Calculated properties

clean wz-ZnO(101̄0) surface, surface Zn atom (bonded to 4 O, and to Ti of the adsorbate; 1.4 Å below the adsorbate-free surface's top heavy atom) beside the adsorbed product of the step Ti(OiPr)4 → Ti(OiPr)3* + OiPr*, adsorbate coverage of 0.75 per nm² by PBEsol ΔSCF on r²SCAN+rVV10 geometries (remark: its lab check passed, but had no case like this; its calibration, in a metal, may not carry over; the product may have lower forms) -> E_B(Zn 2p3/2) (adsorbate-free surface E_vac = 0, calibrated to one experimental line) 1026.67 eV